N substituting for O (site 4 of 10) in LaYGeO5 (Pc) (1 in 20) was studied in SevenNet-0 (machine-learned potential), where its substitution energy equals 4.81 eV.
I substituting for Se (next to 3 Ga) in TlGaSSe (P3m1) (1 in 8) was studied in PBE+D3(BJ) (remark: doubtful), where its substitution energy equals 0.72 eV.
Within MACE-MPA-0+D3(BJ) (machine-learned potential), Si_Hf in ordered Hf0.5Zr0.5O2 (#115) (1 in every 4 substituted) is found to have a substitution energy of 2.90 eV.
In_Si in CGe3Si4 (#215) (1 in every 16 substituted) was studied in LDA (remark: doubtful: it includes the strain energy of another functional's geometry), where its substitution energy equals 0.82 eV.
Within PET-OMat-S (machine-learned potential), Ge_As (4-fold site) in As4FeNi (#166) (1 in every 16 substituted) is found to have a substitution energy of 0.00 eV.
Within PBEsol, Nb_W in GeSiW (#107) (1 in every 9 substituted) is found to have a substitution energy of -0.86 eV.
Within SevenNet-l3i5+D3(BJ) (machine-learned potential), S substituting for N (site 4 of 4) in alpha-Si3N4 (P31c) (1 in 16) is found to have a substitution energy of 2.54 eV.
Within SevenNet-0 (machine-learned potential), La_Y in Be2Si2TaY (#164) (1 in every 4 substituted) is found to have a substitution energy of 0.24 eV.